Compound; Case; Theory; Remark; Core-level C 1s binding-energy shift (relative to C bonded to 3 H and N in gaseous SiH(NMe2)3) [eV]
amorphous SiO2 with 4.1 OH groups/nm²; "C atom (in C2H8NOSi; bonded to 3 H and N; one of 2 alike) of the adsorbed product of the step O-SiH(NMe2)2* + H2O → O-SiH(NMe2)(OH)* + HNMe2 (earlier: SiH(NMe2)3 binds at O-H and loses NMe2 as HNMe2), coverage 0.69 per nm²"; HSE06 ΔSCF on r²SCAN+rVV10 geometries; "not checked against measurements; one small patch, and a learned potential made the glass; the surface is metastable, as it has a lower form; the product may have lower forms"; 0.24